Computed values

[r²SCAN on HSE06 geometries] α-quartz SiO2 (P3221), As on Si's site next to a vacancy of Si, charge 0, spin 1/2, about C1 symmetry, nucleus: O with 1 O at 1.33 Å and 1 Si at 1.69 Å, part of the defect, 1.33 Å from the atom with the most spin: quadrupolar coupling constant χ of oxygen-17 = -12.9 MHz, Voronoi spin population of the atom = 0.272 electrons